First-principles data

As4Te3 (R-3m) | DFT-LDA | formation energy per atom: 0.0 eV/atom
RbKCuP (P2_1/m) | TASK | computed band gap: 1.8 eV
1T-PtS2 | BEEF-vdW (remark: doubtful: it relaxed to a cell whose proportions differ from the given one's by over 8%) | single-crystal elastic constant C33: 13.88 GPa | single-crystal elastic constant C44: 4.65 GPa | νH: 0.247
Co2PdNi6 (C2/m) | BLYP | density of states N(E) averaged over approximately EF ± 0.2 eV: 1.248 states/eV per atom | spin polarisation near the Fermi level: -74.77 % | largest atomic spin magnetic moment: 1.726 μ_B
Y3IrCuNiAl3 (P-62c) | r²SCAN | volume: 19 A^3/atom
CaSb2RuO6 (R3), -1.5% uniaxial strain along [0001] | HSE | largest atomic spin magnetic moment: 1.341 μ_B
Cs4Mg2Cd2BiSb3 (Fmm2), at 1.5 GPa | GGA-PBEsol | volume: 34 A^3/atom
ScAgV2O7 (C2) | MS1 (remark: doubtful: it includes the strain energy of another functional's geometry) | formation energy per atom: -2.4 eV/atom
CuZn5 (Cmmm), on the lattice of AgZn5 | GGA-PBEsol | density of states N(E) averaged over approximately EF ± 0.2 eV: 0.317 states/eV per atom
Co3GeO4 (I-42m) | HSEsol | computed band gap: 0.0 eV
CuAuLi8 (I4_1/a), -1% biaxial strain in the (001) plane | GGA-PBEsol | density of states N(E) averaged over approximately EF ± 0.4 eV: 0.367 states/eV per atom | strain-induced change in total energy: 0.312 meV atom⁻¹ | average in-plane normal stress (+ tensile, − compressive): -0.357 GPa
Ir2SnPb7 (Cm), +1% biaxial strain in the (001) plane | r²SCAN | density of states N(E) averaged over approximately EF ± 0.2 eV: 0.421 states/eV per atom | strain-induced change in total energy: 2.298 meV atom⁻¹ | average in-plane normal stress (+ tensile, − compressive): 1.295 GPa